Zn$_{16}$TiW$_{7}$O$_{32}$ [C2] by r²SCAN+U => E$_{form}$ -1.75 eV/atom
Ca$_{2}$V$_{2}$O$_{7}$ [P$\bar{1}$] by HSE06 (remark: or more) => HSE06 conduction-band effective mass in the heavy-mass direction 50 m0
Sc$_{3}$PtCu$_{2}$ [P$\bar{3}$m1] by r2SCAN => E$_{form}$ -0.66 eV/atom
Sc$_{3}$AlO$_{6}$ [R$\bar{3}$] by r²SCANh => magnetic moment 0.00 μ_B/atom
InGeSe$_{3}$ [R$\bar{3}$] by vdW-DF3-opt2 => theoretical offset of the lowest direct gap above the band gap E$_{g}$ in a free-standing single layer 0.00 eV, single-layer E$_{vac}$ − E$_{VBM}$ (E$_{vac}$ − E$_{F}$ for a metal) 6.12 eV, vacuum level offset ΔE$_{vac}$ between the two sides of an isolated layer 0.00 eV, theoretical E$_{g}$(monolayer) − E$_{g}$(bulk) 0.83 eV, net magnetic moment per unit area of a freestanding monolayer 0 μB per nm²
V$_{8}$Cr [I4/mmm] by r2SCAN => B$_{0}$ 158 GPa
Li8In3 [R-3m], (01-18) surface by r2SCAN => work function φ 3.46 eV
FePd6Au [P4/mmm] by r2SCAN => atomic volume 15.0 Å^3/atom
Sc2TiCo5B2 [P4/mbm] by PBEsol => shear modulus G 116 GPa, Young's modulus (Y) 293 GPa
CuIn$_{3}$Se$_{5}$ [P1] by HSE06 => theoretical direct band gap 1.24 eV, theoretical band gap in the presence of spin-orbit coupling 1.18 eV, ρ$_{calc}$ 5.35 g/cc, formation energy with respect to competing phases 5 meV atom⁻¹; vs measured: CuIn3Se5 (phase not stated): band gap 1.18 eV (ordered vacancy compound)
As$_{2}$Se$_{6}$S [C2/m] by r²SCAN+D4 => magnetic moment 0.00 μ_B/atom
Hf5O2N5 [C2/m], interstitial He by r2SCAN (remark: in a cell of 24 atoms) => binding energy for single-He insertion -2.36 eV, effective volume of one added helium atom 3.4 Å3
Rb$_{2}$SiAs$_{2}$ [Ibam] by r2SCAN => atomic volume 32.5 Å^3/atom
ScRhZn [Cmcm], (130)-oriented surface by the study of adsorption in BEEF-vdW (on RPBE's structures) => Bayesian error estimate σ for the adsorption energy of hydrogen (BEEF-vdW) 0.05 eV, BEEF-vdW ensemble spread in ΔE$_{ads}$(CO) 0.22 eV, σ$_{BEEF}$-vdW(ΔE$_{ads}$(H) − ΔE$_{ads}$(CO)) 0.21 eV
Ir$_{16}$ZnSi$_{15}$ [Cm] by r2SCAN => atomic volume 14.0 Å^3/atom
orthorhombic CaZrO$_{3}$ by r²SCAN+U, scaled to measurement => Mn²⁺ emission energy (r2SCAN+U) 2.00 eV
Y$_{2}$CrSbO$_{7}$ [Imma] by r2SCAN => theoretical band gap 1.86 eV
NdAlO3 [R-3c] by r2SCAN => ρ$_{calc}$ 6.87 g/cc, formation energy with respect to competing phases -74 meV atom⁻¹; vs measured: density 7030 kg/m³
Bi2O2Te [I4/mmm] by HSE06 => theoretical direct band gap 1.71 eV, theoretical band gap in the presence of spin-orbit coupling 0.06 eV, ρ$_{calc}$ 9.56 g/cc, formation energy with respect to competing phases 9 meV atom⁻¹
orthorhombic IrSi by r²SCAN+rVV10 => magnetic moment 0.00 μ_B/atom
NdMg$_{5}$Ni [Cmcm] by r2SCAN => E$_{form}$ -0.13 eV/atom
PtGeS [Pca2$_{1}$] by r²SCAN+rVV10 => ρ$_{calc}$ 9.79 g/cc, formation energy with respect to competing phases -232 meV atom⁻¹, crystal binding energy relative to isolated atoms 5.11 eV/atom
BaLa$_{2}$PdO$_{5}$ [P4/mbm] by r2SCAN => magnetic moment 0.00 μ_B/atom
Rh [Fm$\bar{3}$m], (111)-oriented surface by RPBE => H adsorption energy (RPBE) -0.399 eV
LiSbS [P4/nmm] by HSE06+D3 => ρ$_{calc}$ 4.18 g/cc, formation energy with respect to competing phases 59 meV atom⁻¹
Ca$_{15}$Bi$_{32}$GeO$_{64}$ [C2/m] by r²SCAN+rVV10 => atomic volume 16.9 Å^3/atom
orthorhombic CuIr4B3 (001) surface [Pmmm] by RPBE (remark: on the Ir side of (001), next to Ir) => E$_{a}$(H$_{2}$O(g) dissociative adsorption, RPBE) 0.58 eV, ΔE‡(H$_{2}$O* dissociation, RPBE) 0.72 eV, H$_{2}$O dissociation TS energy (RPBE) 0.578 eV, RPBE energy of H$_{2}$O fragments coadsorbed on neighboring sites -0.06 eV
HfMoSi [Pnma], (101)-oriented surface, slab: large by r2SCAN => ΔE_F* (r2SCAN) -2.399 eV
ordered CdTe$_{0.2}$Se$_{0.8}$ [P3m1], H$_{\mathrm{i}}$ by the study of a defect (r²SCAN+rVV10, against HSE06's band edges) => defect formation energy at mid-gap under the most favorable growth conditions 1.70 eV
AlHf$_{6}$N$_{3}$ [P2$_{1}$/m] by r2SCAN => B$_{0}$ 167 GPa
Sc$_{3}$Mn$_{2}$Ga$_{6}$ [Pnma] by r2SCAN (remark: the magnetic order is undecided) => maximum local moment m$_{max}$ 3.52 μB, magnetization 0.00 T, absolute DOS spin polarization at E$_{F}$ 0.00 %, ferromagnetic stabilization energy relative to the lowest competing magnetic order -2 meV per magnetic atom
BaTbAgS$_{3}$ [C2/m] by DD-RSH-CAM (remark: 4f levels left out) => theoretical difference between the lowest direct and fundamental band gaps (E$_{dir}$ − E$_{g}$) in DD-RSH-CAM 0.06 eV